DFT results

HISS run on interfacial As dangling bond (two Ga and one As back-bond) in Al2O3 on As-terminated GaAs(001), 1.2 Å into the GaAs from interface 1, the upper As-terminated (001) face of GaAs against Al2O3, total charge 0, reaction: As-H → bare As + H in a nearby bond (remark: one path at one site in one model; the bonds that change differ from those named; an end point may not be fully relaxed; the climb out of an intermediate well exceeds this barrier; more than one step, with one saddle converged; not checked against measurements) finished: activation energy of the forward reaction = 1.27 eV
DFT-PBEsol run on the (10-13)[1-210] symmetric tilt grain boundary in hcp Ru, pulled along its normal at 0 K with the lateral lattice held, 44-site bicrystal 2.7 Å across at its narrowest with boundaries 13 Å apart, 450 eV cutoff (remark: not checked against measurements; usually a few % past an instability) finished: ideal tensile strength (maximum normal stress) = 40.2 GPa
r2SCAN+rVV10 on r2SCAN geometries run on (-111)-oriented hydroxylated monoclinic HfO2 with 2.3 terminal OH per nm² and 2.3 bridging OH per nm², one impact of a neutral 50 eV Ar atom, incident along the normal, aimed at a point 0.1 Å from the highest Hf atom, on a line that passes 1.78 Å from O 0.7 Å below the top and 0.10 Å from Hf 1.7 Å below the top, slab at 0 K, at the moment of the greatest force on the projectile (remark: not checked against measurements; the pseudopotentials make the closest collision's repulsion too high; one trajectory, not a mean) finished: P.E. w.r.t. the resting slab and a non-interacting projectile = 40.51 eV
DFT (r2SCAN) run on amorphous InZnO_x (In/Zn = 2/1), 10 non-hydroxyl O atoms (those within 4 Å of the defect) at interstitial H (charge -1; as a hydroxyl; nearest metals In at 2.5 Å, Zn at 2.5 Å, In at 2.6 Å, In at 2.7 Å and In at 3.0 Å) (remark: not checked against measurements; a learned potential made the glass; it may ionize in a larger cell; metals trap two of the electrons, and in HSE06 such forms are almost never as stable as charge +1; without the cell's charged background, about 0.2 eV higher per unit of positive charge) finished: average defect-induced change in the initial-state O 1s binding energy of the same atoms = -0.02 eV
rev-vdW-DF2 run on (101) surface of α-cristobalite SiO2 with 4.9 Q³ silanols/nm², band of the O-H stretch of weakly hydrogen-bonded OH bonded to Mg and Si (one mode per cell) at the reacting site after the step Mg-O-H* + HfCl4 → Mg-O-HfCl3* + HCl (earlier: MgCp2 binds at O-H and loses Cp as CpH, then H2O replaces the grafted group's Cp with OH, releasing CpH), A_cell = 1.6 nm² (remark: such values missed their lab check in r2SCAN+rVV10; the product may have lower forms) finished: harmonic frequency = 3427 cm-1
HSE06 on r2SCAN geometries run on amorphous In-Zn oxide (In:Zn = 1:2), Zn atom (neighbours O at 1.88, 1.91, 2.02 and 2.41 Å; nearest metal Zn at 2.77 Å; 2.28 Å from the defect) at an O vacancy (charge +2; the missing O was bonded to 2 In and 2 Zn; nearest metals Zn at 2.3 Å, Zn at 2.3 Å, In at 2.7 Å, In at 3.0 Å and Zn at 3.0 Å) (remark: such values missed their lab check; a learned potential made the glass) finished: ⁶⁷Zn NQCC (C_Q) = 44.8 MHz, EFG asymmetry parameter η = 0.75
r2SCAN+rVV10 run on acetylacetone (enol) adsorbed on Ge(100)-(2×1), with one SH and one H on each dimer, and every SH on the same side of the row, coverage 0.78 per nm², intact finished: sum of the net atomic Bader charges over the adsorbate = 0.00 e, ΔE_vac on adsorption = -0.39 eV
DFT (r2SCAN) run on amorphous phase of In-Ga-Zn-O with 1:4:1 cation stoichiometry, O atom (neighbours Ga at 1.95 Å (which has 4 O), Ga at 2.02 Å (5 O), Zn at 2.03 Å (4 O), Ga at 2.09 Å (5 O); 2.08 Å from the defect) at an O vacancy holding one H (charge -1; as H on metal; the missing O was bonded to 1 In, 1 Ga and 2 Zn; nearest metals Zn at 1.9 Å, Zn at 2.0 Å, Ga at 2.2 Å, In at 2.2 Å and Ga at 3.4 Å) (remark: such values missed their lab check; a learned potential made the glass; metals trap two of the electrons, and in HSE06 such forms are almost never as stable as charge +1; includes a lasting rearrangement of the glass) finished: electric quadrupole coupling constant C_Q of the O-17 nucleus = 1.82 MHz, EFG asymmetry parameter η = 0.30
DFT-PBEsol run on wz-AlN alloyed with P at an anion fraction of 2.08%, stress-free Al48PN47 supercell, coherent polarization reversal via the layered hexagonal structure (remark: the same calculation in r2SCAN+rVV10 missed its lab check; real films switch at far lower fields) finished: homogeneous-switching coercive field from the path's steepest slope, forward = 28.1 MV/cm, intrinsic switching field from the maximum slope of the energy path, backward = 28.1 MV/cm
hybrid DFT (HSE06) run on O vacancy near the interface of m-ZrO2(001) on a-SiO2, depth 5.9 Å into m-ZrO2 measured from interface 2, 3 Zr neighbours (remark: one site in one model; this method missed its lab check) finished: Fermi-contact term A_iso for Zr-91, atom of highest spin density, q = -1 = -23.6 MHz
ωB97M-V//ωB97X-D3(BJ) run on gas-phase reactant complex of MoO2F2 + (CH3)3CNH2 -> MoO2((CH3)3CNH)F + HF (protolysis), singlet state (remark: not checked against measurements) finished: enthalpy minus the summed enthalpies of the isolated reactants, all at 298 K = -100.5 kJ/mol
DD-PBE0 on HSE06 geometries run on tetragonal SrTiO3, Ru_Ti, charge 0, spin 1, about C1 symmetry, nucleus: Ru with 6 O at 1.90 to 2.01 Å, part of the defect and with the most spin (remark: not checked against measurements; some of the distortion may be the host's own) finished: e²Qq/h for ¹⁰¹Ru = 111 MHz
PBEsol on r2SCAN geometries run on Re (P63/mmc), Ge on Re's site (remark: not checked against measurements) finished: E_sol(Ge) vs. bulk Ge = 0.52 eV
r2SCAN ΔSCF on r2SCAN+rVV10 geometries run on bare W(110) surface, C atom (bonded to H, 2 C and Hf, and to W of the surface) of intact adsorbed HfCp(NMe2)3, at a coverage of 0.88/nm² (remark: its lab check passed, but had no case like this; partly dissociated, with a bond stretched by over 18%) finished: C 1s core-level binding energy (CLBE, Fermi-level reference, aligned to one measured peak) = 283.96 eV
LAK on r2SCAN geometries run on amorphous GaZnO_x (Ga/Zn = 1/1), O atom (bonded to 2 Ga and 1 Zn; 3.94 Å from the defect) at interstitial H (charge +1; as a hydroxyl; nearest metals Zn at 2.2 Å, Ga at 2.3 Å, Zn at 2.4 Å, Zn at 2.6 Å and Ga at 2.6 Å) (remark: such values missed their lab check; a learned potential made the glass) finished: electric quadrupole coupling constant C_Q of the O-17 nucleus = 4.22 MHz
DFT (r2SCAN) run on 4H-SiC (P63mc), Al on Si's site next to a vacancy of C, on the hexagonal site of C and the quasi-cubic site of Si, net spin 1 μB at charge 0 and 0 μB at charge -1 (remark: the spin is unsure) finished: configuration coordinate displacement ΔQ for the 0/-1 transition = 1.65 amu^½ Å, largest single-atom relaxation between charge states 0 and -1 = 0.15 angstrom